Calculated properties

Task: estimate the HSEsol result for ZnBa2O2Cl2 (space group #12) (remark: without LO-TO splitting).
Answer: top optical phonon 721 cm-1

Q: What does first-order quasi-harmonic phonons in HSE06 (with r2SCAN's k-mesh correction) give for GaZr4C2 (space group #63)?
A: The volume at 300 K with vibrations by HSE06 is 16.47 Å³ per atom and the share of the positive part of the expansion at 300 K that modes with a negative Grüneisen parameter cancel, by HSE06 is 0.00 %.

Task: estimate the r2SCAN result for the La2PSe(10-14) surface (space group #166).
Answer: work function 2.55 eV

Task: estimate the r2SCAN result for yttrium oxyorthogermanate (Y2GeO5) (space group #15).
Answer: density 4.86 g/cm³, energy above competing phases -2 meV/atom and cohesive energy 6.47 eV/atom
In the lab, Y2GeO5 (phase not stated) shows a density of 4.83 g/cm³.

Q: What does G0W0 from HSE06 with spin-orbit coupling give for ZnBeSi2As4 (space group #82)?
A: The inversion energy by G0W0 (negative if inverted) is 2.03 eV and the margin of the class by G0W0 is 2.03 eV.

Q: What does r2SCAN give for the (11-1) surface of Ru2O5 (space group C2/c)?
A: The work function is 6.64 eV.

Q: What does r2SCAN give for FeV3Zr2 (space group #166)?
A: The largest atomic moment is 1.85 μB, the magnetisation is 0.13 T and the size of the spin polarisation at Fermi level is 35 %.

Task: estimate the r2SCAN result for Ti4YN6 (space group #63).
Answer: density 5.24 g/cm³, energy above competing phases -27 meV/atom, cohesive energy 6.52 eV/atom and states at Fermi level 0.16 per eV per atom

Q: What does r2SCAN give for Sn2Mg2As3P (space group #5) (temperature: 300)?
A: The lattice thermal conductivity along c at 300 K by the Boltzmann equation in r2SCAN is 11.86 W/(m K).

Q: What does r2SCAN give for Lu2ZrO5 (space group Cmcm)?
A: The bulk modulus is 159 GPa.

Q: What does Boltzmann equation in the hybrid HSE06 give for UKO3 (space group #221) (temperature: 300) (remark: without scattering by spins)?
A: The mean lattice thermal conductivity at 300 K by the Boltzmann equation in HSE06 is 6.55 W/(m K), the lattice thermal conductivity in its worst direction at 300 K by the Boltzmann equation in HSE06 is 6.55 W/(m K) and the ratio of the best direction's lattice thermal conductivity to the worst's at 300 K by the Boltzmann equation in HSE06 is 1.00.

Q: What does AMSET without the carriers' screening of phonons (r2SCAN's bands fitted to HSE06's, with spin-orbit coupling) give for NaP2 (space group #12)?
A: The mobility of holes at 600 K by AMSET is 12 cm²/(V s), the peak power factor with holes at 600 K by AMSET is 5.3 μW/(cm K²), the Seebeck coefficient with 10¹⁹ holes per cm³ at 600 K by AMSET is 373 μV/K, the peak figure of merit with holes at 600 K for an assumed lattice is 0.27, the mobility of holes at 600 K by AMSET along the second-best axis is 14 cm²/(V s) and the rate at which polar phonons scatter holes in the pure crystal at 600 K is 218.0 per ps.

Task: estimate the r2SCAN result for BiErO3 (space group #161).
Answer: lattice thermal conductivity along a at 300 K by the Boltzmann equation in r2SCAN 3.44 W/(m K), lattice thermal conductivity along b at 300 K by the Boltzmann equation in r2SCAN 3.44 W/(m K), lattice thermal conductivity along c at 300 K by the Boltzmann equation in r2SCAN 3.49 W/(m K), free path beyond which half of the heat is carried at 300 K by the Boltzmann equation in r2SCAN 30.3 nm, mean lattice thermal conductivity with one isotope of each element at 300 K by the Boltzmann equation in r2SCAN 3.46 W/(m K) and share of the heat-carrying phonons' scattering that is by four-phonon collisions at 300 K by the Boltzmann equation in r2SCAN 13.2 %

Q: What does r2SCAN give for MnBiCa2O6 (space group #14)?
A: The largest atomic moment is 2.66 μB and the lead of parallel spins over the best other order is -18 meV per magnetic atom.

Task: estimate the r2SCAN result for AuRb3Si4 (space group #59).
Answer: density 3.67 g/cm³, energy above competing phases -38 meV/atom and cohesive energy 3.25 eV/atom

Q: What does at 0 K, r2SCAN+rVV10 give for Ba2S3 (space group I41md)?
A: The largest clamped Pockels coefficient r is 4.88 pm/V, the largest clamped n³r is 50.2 pm/V and the clamped n³r over the permittivity along the field in the best direction is 5.054 pm/V.

Q: What does r2SCAN+rVV10 give for the CdDyKTe3(041) surface (space group #63)?
A: The surface energy is 0.39 J/m2.

Q: What does r2SCAN give for Ru3Co (space group #221)?
A: The energy of formation is 0.23 eV/atom.

Task: estimate the r2SCAN result for Al3Fe2Si (space group #227).
Answer: bulk modulus 135 GPa

Q: What does r2SCAN give for potassium hexafluorogermanate (K2GeF6) (space group #164)?
A: The net moment is 0.00 μB/atom.

Q: What does r2SCAN give for Na3GeTaSi3O12 (space group #9)?
A: The electronic permittivity by r2SCAN is 2.95.

Q: What does r2SCAN give for TiSc (space group #57)?
A: The net moment is 0.00 μB/atom.

Task: estimate the r2SCAN result for Y3Sb5O12 (space group #217).
Answer: energy of formation -2.41 eV/atom

Q: What does G0W0 from r2SCAN give for AlAu4Cu5 (space group #2)?
A: The lifetime of electrons at 2 eV by G0W0 is 14.6 fs, the inelastic mean free path of electrons at 2 eV by G0W0 is 17.7 nm, the inelastic mean free path of electrons at 5 eV by G0W0 is 3.32 nm, the lifetime of holes at 2 eV by G0W0 is 21.7 fs and the inelastic mean free path of holes at 2 eV by G0W0 is 2.6 nm.